PBEsol run on KRhSe2 (#164) finished: lowest ω_opt(Γ) (< 0 if imaginary) = 96.41 cm^-1